First-principles data

r2SCAN predicts that vacancy-trapped sulfur in Al in Fm-3m (sulfur uptake from gaseous S$_{2}$ at a site bordered by 9 Al, counting the cost of creating the vacancy) (remark: not checked against measurements) has a dissolution energy neglecting zero-point vibrations of 0.20 eV and a ZPE-corrected solution energy of 0.21 eV.
PBEsol on r2SCAN geometries gives a cadmium atom occupying a silicon lattice site in Ni$_{3}$Si in Pm-3m (Δμ$_{i}$ ≤ 0 and vacancy E$_{f}$ ≥ 0 as the only bounds on the rich limits, no limits from other compounds) (remark: not checked against measurements) a defect formation energy of dissolved Cd, Ni-rich chemical potentials, bulk Cd reference of 0.82 eV and a defect formation energy of dissolved Cd, Si-rich chemical potentials, bulk Cd reference of 2.94 eV.
r2SCAN+rVV10 on rescaled r2SCAN geometries predicts that a phosphorus interstitial defect in TiSi$_{2}$ in Fddd (energetically most favorable site, gaseous P2 as the P reservoir) (remark: not checked against measurements; the lowest interstitial has a host atom off its site, which may take a high barrier to reach; in the undisturbed crystal it would dissolve less, bind to vacancies more strongly and perhaps move faster) has a dissolution energy neglecting zero-point vibrations of 0.90 eV and an energy of solution corrected for zero-point vibrations using r2SCAN frequencies of 0.92 eV.
optB86b-vdW on r2SCAN geometries predicts that a tin atom occupying an iridium lattice site in IrO$_{2}$ in P4$_{2}$/mnm (Δμ$_{i}$ ≤ 0 and vacancy E$_{f}$ ≥ 0 as the only bounds on the rich limits, no limits from other compounds) (remark: not checked against measurements) has a defect formation energy of dissolved Sn, Ir-rich chemical potentials, bulk Sn reference of -1.92 eV and a defect formation energy of dissolved Sn, O-rich chemical potentials, bulk Sn reference of -4.76 eV.
PBEsol on r2SCAN geometries gives a tin atom occupying a silicon lattice site in ZrSi$_{2}$ in Cmcm (energetically preferred site among the inequivalent ones) (remark: not checked against measurements) a heat of solution of tin (references: bulk Sn and bulk Si) of 0.72 eV.
PBEsol on r2SCAN geometries predicts that a molybdenum atom occupying a silicon lattice site in NiSi$_{2}$ in Fm-3m (Δμ$_{i}$ ≤ 0 and vacancy E$_{f}$ ≥ 0 as the only bounds on the rich limits, no limits from other compounds) (remark: not checked against measurements) has a defect formation energy of dissolved Mo, Ni-rich chemical potentials, bulk Mo reference of 0.64 eV and a defect formation energy of dissolved Mo, Si-rich chemical potentials, bulk Mo reference of 1.32 eV.
RPBE on rescaled r2SCAN geometries gives Br bound to the Al vacancy in TiAlN$_{2}$ in I4$_{1}$/amd (6 N + 3 Ti + 1 Al around Br, one Ti displaced from its own site to a site of Al, vacancy formation included, Br reference Br$_{2}$(g), removed Al reference pure Al) (remark: not checked against measurements) a dissolution energy neglecting zero-point vibrations of 8.37 eV and an energy of solution corrected for zero-point vibrations using r2SCAN frequencies of 8.41 eV.
PBEsol on r2SCAN geometries gives a potassium atom occupying a silicon lattice site in TiSi in Pnma (remark: not checked against measurements) a heat of solution of potassium (references: bulk K and bulk Si) of 6.81 eV.